Calculated properties

the aqueous cleavage of the Si-O bond of Si(CH3)(OH)2-OSiH3 (a cluster model of a low-k organosilicate) by water (helped by F⁻), 3 further explicit waters, etchant at 1 mol/L, associative path; PBE0-D3(BJ)/SMD//B3LYP-D4 (remark: this method missed its lab check; a lower path may exist); Gibbs energy barrier at 25 °C (largest rise from the reactants or any minimum reached first) 98.9 kJ/mol; log10 of the Eyring rate per bond in s⁻¹ (25 °C, 1 mol/L of etchant) -4.5
Si–O bond cleavage in Si(OH)3-OSiH3 (a cluster model of SiO2) by NH2O⁻ in aqueous solution, 3 further explicit waters, etchant at 1 mol/L, associative path; ωB97M-V/C-PCM//B3LYP-D4 (remark: this method missed its lab check); Gibbs energy barrier at 25 °C (largest rise from the reactants or any minimum reached first) 58.9 kJ/mol; log10 of the Eyring rate per bond in s⁻¹ (25 °C, 1 mol/L of etchant) 2.5
Ge–H bond-breaking reaction of Ge(GeH3)2(SiH3)–H, a cluster model for SiGe, with OH⁻(aq), 3 further explicit waters, etchant at 1 mol/L, an alternative to the lowest path found, direct path with no adduct; PBE0-D3(BJ)/SMD//B3LYP-D4 (remark: this method missed its lab check; ωB97M-V's barriers for Ge and SiGe are far above those from measured etch rates); Gibbs energy barrier at 25 °C (largest rise from the reactants or any minimum reached first) 129.9 kJ/mol
the aqueous cleavage of the Si-H bond of Si(SiH3)(SnH3)(OH)-H (a cluster model of SiGeSn) by OH⁻, 3 further explicit waters, etchant at 1 mol/L, an alternative to the lowest path found, associative path; PBE0-D3(BJ)/SMD//B3LYP-D4 (remark: this method missed its lab check); Gibbs energy barrier at 25 °C (largest rise from the reactants or any minimum reached first) 61.2 kJ/mol
the aqueous cleavage of the Si-O bond of Si(OH)3-OSiH3 (a cluster model of SiO2) by water, 1 further explicit water, in pure water, an alternative to the lowest path found, associative path; LC-ωPBE-D3(BJ)/SMD//B3LYP-D4 (remark: this method missed its lab check); Gibbs energy barrier at 25 °C (largest rise from the reactants or any minimum reached first) 115.6 kJ/mol
aqueous cleavage of the Si-O bond of Si(OH)2-O in the ring Si(OH)2O(SiH2O) (a cluster model of strained SiO2) by HF with H3O⁺, 3 further explicit waters, etchant at 1 mol/L, its parts already together, associative path; r2SCAN-D4/SMD//B3LYP-D4 (remark: this method missed its lab check); Gibbs energy barrier at 25 °C (largest rise from the reactants or any minimum reached first) 32.4 kJ/mol; log10 of the Eyring rate per bond in s⁻¹ (25 °C, 1 mol/L of preassociated etchant) 7.1
the aqueous cleavage of the Si-O bond of SiF-O at a corner of the cage Si4O6, whose other corners bear H (a cluster model of SiO2) by acid hydrolysis with H3O⁺, 3 further explicit waters, etchant at 1 mol/L, associative path; r2SCAN-D4/SMD//B3LYP-D4 (remark: this method missed its lab check; probably too high, as the hydronium must stay beside the bond); Gibbs energy barrier at 25 °C (largest rise from the reactants or any minimum reached first) 59.7 kJ/mol; log10 of the Eyring rate per bond in s⁻¹ (25 °C, 1 mol/L of etchant) 2.3
Si–O bond cleavage in SiF3-OSi(OH)F2 (a cluster model of SiO2) by HF2⁻ in aqueous solution, 3 further explicit waters, etchant at 1 mol/L, associative path; ωB97M-V/C-PCM//B3LYP-D4 (remark: this method missed its lab check); Gibbs energy barrier at 25 °C (largest rise from the reactants or any minimum reached first) 12.4 kJ/mol; log10 of the Eyring rate per bond in s⁻¹ (25 °C, 1 mol/L of etchant) 10.6
aqueous cleavage of the In-O bond of In(OH)2(H2O)-OZn(OH)(H2O)2 (a cluster model of an oxide of In, Ga, Zn or Sn, such as IGZO or ITO) by F⁻, 3 further explicit waters, etchant at 1 mol/L, an alternative to the lowest path found, a path on which the metal first binds the new group; r2SCAN-D4/SMD//B3LYP-D4 (remark: this method missed its lab check; rough, as a constrained structure stands in for a saddle; the metal has fewer neighbors than in many solids, so may react far more easily than its film; the metal may hold too few waters; ωB97M-V's barriers on metals are below measured ones; forms with a further bridge, which can be much lower, were left out); Gibbs energy barrier at 25 °C (largest rise from the reactants or any minimum reached first) 42.1 kJ/mol
the aqueous oxidation of the Si-Si bond of Si(SiH3)(OH)F-SiH3 (a cluster model of silicon) by H2O2, 3 further explicit waters, etchant at 1 mol/L, multistep oxidation; DLPNO-CCSD(T)/CBS//B3LYP-D4 plus ωB97M-V/SMD solvation (remark: this method missed its lab check); Gibbs energy barrier at 25 °C (largest rise from the reactants or any minimum reached first) 90.9 kJ/mol; log10 of the Eyring rate per bond in s⁻¹ (25 °C, 1 mol/L of etchant) -3.1
the aqueous oxidation of the Si-As bond of SiH2(OH)-AsH2 (a cluster model of arsenic-doped silicon) by H2O2, 3 further explicit waters, etchant at 1 mol/L, an alternative to the lowest path found, multistep oxidation; ωB97M-V/C-PCM//B3LYP-D4 (remark: this method missed its lab check; probably too high, as this functional overestimates saddles with a long O-O bond); Gibbs energy barrier at 25 °C (largest rise from the reactants or any minimum reached first) 123.9 kJ/mol
aqueous GeCl3-OGeH3 + F⁻ reaction (Ge–O cleavage, GeO2 cluster model), 3 further explicit waters, etchant at 1 mol/L, associative path; PBE0-D3(BJ)/SMD//B3LYP-D4 (remark: this method missed its lab check; rough, as its top isn't a saddle); Gibbs energy barrier at 25 °C (largest rise from the reactants or any minimum reached first) 45.9 kJ/mol; log10 of the Eyring rate per bond in s⁻¹ (25 °C, 1 mol/L of etchant) 4.7
aqueous cleavage of the B-O bond of B(OH)2-OPO(OH)2 (a cluster model of borophosphosilicate glass) by water, 3 further explicit waters, in pure water, associative path; PBE0-D3(BJ)/SMD//B3LYP-D4 (remark: this method missed its lab check); Gibbs energy barrier at 25 °C (largest rise from the reactants or any minimum reached first) 30.1 kJ/mol; log10 of the Eyring rate per bond in s⁻¹ (25 °C, in pure water) 7.5
the aqueous cleavage of the Si-N bond of Si(NH2)3-NH2 (a cluster model of silicon nitride) by HF2⁻ with NH4⁺, 3 further explicit waters, etchant at 1 mol/L, its parts already together, an alternative to the lowest path found, associative path; r2SCAN-D4/SMD//B3LYP-D4 (remark: this method missed its lab check; ωB97M-V's Si-N barriers are far below those from measured etch rates); Gibbs energy barrier at 25 °C (largest rise from the reactants or any minimum reached first) 25.6 kJ/mol
aqueous cleavage of the Si-B bond of SiH2(OH)-BH3⁻ (a cluster model of boron-doped silicon) by HF2⁻, 3 further explicit waters, etchant at 1 mol/L, direct path with no adduct; ωB97M-V/SMD//B3LYP-D4 (remark: this method missed its lab check; continuum solvation is poor at so high a charge); Gibbs energy barrier at 25 °C (largest rise from the reactants or any minimum reached first) 117.1 kJ/mol; log10 of the Eyring rate per bond in s⁻¹ (25 °C, 1 mol/L of etchant) -7.7; log10 of the second-order Eyring rate constant per bond in L mol⁻¹ s⁻¹ (25 °C, dilute limit) -7.7
aqueous cleavage of the Si-O bond of Si(CH(CH3)2)(OH)2-OSiH3 (a cluster model of a low-k film or a silane's monolayer) by HF, 3 further explicit waters, etchant at 1 mol/L, associative path; PBE0-D3(BJ)/SMD//B3LYP-D4 (remark: this method missed its lab check); Gibbs energy barrier at 25 °C (largest rise from the reactants or any minimum reached first) 69.4 kJ/mol; log10 of the Eyring rate per bond in s⁻¹ (25 °C, 1 mol/L of etchant) 0.6
aqueous cleavage of the Si-O bond of Si(OH)2-O in the ring Si(OH)2O(Si(OH)2O) (a cluster model of strained SiO2) by acid hydrolysis with H3O⁺, 3 further explicit waters, etchant at 1 mol/L, associative path; PBE0-D3(BJ)/SMD//B3LYP-D4 (remark: this method missed its lab check; the vibrations don't confirm a saddle; probably too high, as the hydronium must stay beside the bond); Gibbs energy barrier at 25 °C (largest rise from the reactants or any minimum reached first) 45.3 kJ/mol; log10 of the Eyring rate per bond in s⁻¹ (25 °C, 1 mol/L of etchant) 4.9
aqueous cleavage of the Si-O bond of Si(OSiH3)2(CH3)-OSiH3 (a cluster model of a low-k organosilicate) by HF with acetic acid, 3 further explicit waters, etchant at 1 mol/L, its parts already together, associative path; r2SCAN-D4/SMD//B3LYP-D4 (remark: this method missed its lab check); Gibbs energy barrier at 25 °C (largest rise from the reactants or any minimum reached first) 66.4 kJ/mol; log10 of the Eyring rate per bond in s⁻¹ (25 °C, 1 mol/L of preassociated etchant) 1.2
aqueous SiH(SiH3)2-H + NH2O⁻ reaction (Si-H cleavage, Si cluster model), 3 further explicit waters, etchant at 1 mol/L, associative path; DLPNO-CCSD(T)/CBS//B3LYP-D4 plus ωB97M-V/SMD solvation (remark: this method missed its lab check); Gibbs energy barrier at 25 °C (largest rise from the reactants or any minimum reached first) 82.5 kJ/mol; log10 of the Eyring rate per bond in s⁻¹ (25 °C, 1 mol/L of etchant) -1.7
Si-N bond breaking by aqueous NH4⁺/HF2⁻ etchant in the Si nitride model cluster Si(OH)3-N(SiH3)2, 3 further explicit waters, etchant at 1 mol/L, its parts already together, an alternative to the lowest path found, associative path; r2SCAN-D4/SMD//B3LYP-D4 (remark: this method missed its lab check; ωB97M-V's Si-N barriers are far below those from measured etch rates); Gibbs energy barrier at 25 °C (largest rise from the reactants or any minimum reached first) 66.0 kJ/mol
Si-H oxidation step for SiGe in aqueous PAA (peracetic acid) modeled with the Si(GeH3)(SiH3)(OH)-H cluster, 3 further explicit waters, etchant at 1 mol/L, a second alternative to the lowest path found, one-step oxidation; LC-ωPBE-D3(BJ)/SMD//B3LYP-D4 (remark: this method missed its lab check); Gibbs energy barrier at 25 °C (largest rise from the reactants or any minimum reached first) 150.4 kJ/mol
the aqueous cleavage of the Si-Si bond of Si(OH)3-SiH3 (a cluster model of silicon) by OH⁻, 6 further explicit waters, etchant at 1 mol/L, associative path; ωB97M-V/C-PCM//B3LYP-D4 (remark: this method missed its lab check); Gibbs energy barrier at 25 °C (largest rise from the reactants or any minimum reached first) 52.8 kJ/mol; log10 of the Eyring rate per bond in s⁻¹ (25 °C, 1 mol/L of etchant) 3.5
aqueous cleavage of the Ge-Si bond of GeH-Si at a corner of a ten-atom cage cut from silicon and capped with H, as on a (111) face, with Si elsewhere (a cluster model of SiGe) by water, 3 further explicit waters, in pure water, direct path with no adduct; r2SCAN-D4/SMD//B3LYP-D4 (remark: this method missed its lab check; ωB97M-V's barriers for Ge and SiGe are far above those from measured etch rates); Gibbs energy barrier at 25 °C (largest rise from the reactants or any minimum reached first) 190.5 kJ/mol; log10 of the Eyring rate per bond in s⁻¹ (25 °C, in pure water) -20.6
the aqueous cleavage of the Si-O bond of SiF3-OSiH3 (a cluster model of SiO2) by HF2⁻, 3 further explicit waters, etchant at 1 mol/L, associative path; ωB97M-V/SMD//B3LYP-D4 (remark: this method missed its lab check; rough, as its top isn't a saddle); Gibbs energy barrier at 25 °C (largest rise from the reactants or any minimum reached first) 25.9 kJ/mol; log10 of the Eyring rate per bond in s⁻¹ (25 °C, 1 mol/L of etchant) 8.2
Ge–Si scission by OH⁻(aq) in SiGe underneath its native oxide (cluster model: Ge(OSiH3)2(SiH3)-SiH3), 3 further explicit waters, etchant at 1 mol/L, associative path; ωB97M-V/C-PCM//B3LYP-D4 (remark: this method missed its lab check; rough, as its top isn't a saddle; ωB97M-V's barriers for Ge and SiGe are far above those from measured etch rates); Gibbs energy barrier at 25 °C (largest rise from the reactants or any minimum reached first) 74.1 kJ/mol; log10 of the Eyring rate per bond in s⁻¹ (25 °C, 1 mol/L of etchant) -0.2
aqueous cleavage of the Si-O bond of SiF-O at a corner of the cage Si4O6, whose other corners bear H (a cluster model of SiO2) by HF, 3 further explicit waters, etchant at 1 mol/L, associative path; ωB97M-V/C-PCM//B3LYP-D4 (remark: this method missed its lab check); Gibbs energy barrier at 25 °C (largest rise from the reactants or any minimum reached first) 43.0 kJ/mol; log10 of the Eyring rate per bond in s⁻¹ (25 °C, 1 mol/L of etchant) 5.3
breaking of the Si-N bond of the SiN_x model cluster Si(OH)3-NHSiH3 by the H3PO4/H3O⁺ pair in water, 3 further explicit waters, etchant at 1 mol/L, its parts already together, associative path; PBE0-D3(BJ)/SMD//B3LYP-D4 (remark: this method missed its lab check; ωB97M-V's Si-N barriers are far below those from measured etch rates); Gibbs energy barrier at 25 °C (largest rise from the reactants or any minimum reached first) 29.9 kJ/mol; log10 of the Eyring rate per bond in s⁻¹ (25 °C, 1 mol/L of preassociated etchant) 7.6
the aqueous cleavage of the Si-H bond of Si(OSiH3)(SiH3)2-H (a cluster model of silicon's native oxide) by HF, 3 further explicit waters, etchant at 1 mol/L, associative path; ωB97M-V/C-PCM//B3LYP-D4 (remark: this method missed its lab check); Gibbs energy barrier at 25 °C (largest rise from the reactants or any minimum reached first) 81.7 kJ/mol; log10 of the Eyring rate per bond in s⁻¹ (25 °C, 1 mol/L of etchant) -1.5
aqueous cleavage of the Si-O bond of Si(OH)2-O in the ring Si(OH)2O(SiH2O)4 (a cluster model of SiO2) by water (helped by H3PO4), 3 further explicit waters, etchant at 1 mol/L, associative path; PBE0-D3(BJ)/SMD//B3LYP-D4 (remark: this method missed its lab check); Gibbs energy barrier at 25 °C (largest rise from the reactants or any minimum reached first) 86.9 kJ/mol; log10 of the Eyring rate per bond in s⁻¹ (25 °C, 1 mol/L of etchant) -2.4
the aqueous cleavage of the Si-O bond of Si(OH)3-OSiF3 (a cluster model of SiO2) by H3PO4, 3 further explicit waters, etchant at 1 mol/L, associative path; LC-ωPBE-D3(BJ)/SMD//B3LYP-D4 (remark: this method missed its lab check); Gibbs energy barrier at 25 °C (largest rise from the reactants or any minimum reached first) 69.1 kJ/mol; log10 of the Eyring rate per bond in s⁻¹ (25 °C, 1 mol/L of etchant) 0.7
attack of NH3(aq) that breaks the Si–N bond of Si(OH)3-NHSiH3 (a cluster representing silicon nitride), 3 further explicit waters, etchant at 1 mol/L, an alternative to the lowest path found, associative path; ωB97M-V/C-PCM//B3LYP-D4 (remark: this method missed its lab check; ωB97M-V's Si-N barriers are far below those from measured etch rates); Gibbs energy barrier at 25 °C (largest rise from the reactants or any minimum reached first) 88.9 kJ/mol
Si-H bond cleavage in Si(GeH3)2(SiH3)-H (SiGe cluster model) by aqueous HF, 3 further explicit waters, etchant at 1 mol/L, associative path; ωB97M-V/SMD//B3LYP-D4 (remark: this method missed its lab check); Gibbs energy barrier at 25 °C (largest rise from the reactants or any minimum reached first) 89.5 kJ/mol; log10 of the Eyring rate per bond in s⁻¹ (25 °C, 1 mol/L of etchant) -2.9; log10 of the second-order Eyring rate constant per bond in L mol⁻¹ s⁻¹ (25 °C, dilute limit) -2.9